DFT results

orthorhombic Cr3Ni2Rh3 (Immm) by r2SCAN + SOC -> MAE per unit volume 0.63 MJ/m³, magnetocrystalline anisotropy (MCA) 0.13 meV per magnetic atom
tetragonal MnCuAu4 (P4/mmm) by r2SCAN + SOC -> Mn orbital moment for magnetization along the c axis 0.011 μB, Mn orbital moment for magnetization along the a axis -0.007 μB
RbNpS3 (Pm-3m), 237Np Mössbauer spectrum by r2SCAN+rVV10 -> Np isomer shift δ (vs. NpAl2) -17 mm/s, electric quadrupole interaction parameter eQV_zz for neptunium 0.00 mm/s
orthorhombic Cr2FeRhN (Pmm2) by r2SCAN + SOC -> Fe orbital moment for magnetization along the c axis 0.038 μB, μ_orb of Fe (spins ∥ b) 0.062 μB, μ_orb of Rh (spins ∥ b) 0.014 μB
NpIr3B2 (P6/mmm) by r²SCAN -> abs(C_Q) for B 0.115 MHz, highest pure quadrupole resonance frequency of boron 0.058 MHz
tetragonal CrFe4Pd15 (P4/mmm) by r2SCAN + SOC -> Cr orbital moment for magnetization along the c axis 0.012 μB, Cr orbital moment for magnetization along the a axis 0.021 μB
orthorhombic CaGa2S4 (Fddd), Gd substitutional on Ca, site 8a at 0.12 0.12 0.12, in the growth that favours it most by r2SCAN with HSE06 band edges -> defect formation energy of the +1 charge state for E_F at the valence band edge -1.82 eV, defect formation energy of the 0 charge state for E_F at the valence band edge 1.37 eV, defect formation energy of the -1 charge state for E_F at the valence band edge 4.97 eV, defect formation energy of the -3 charge state for E_F at the valence band edge 12.60 eV
hexagonal ScAuGe (P6_3mc) by r²SCAN -> V_zz(Au) 4.91 ×10²¹ V/m², η of the EFG at Au 0.00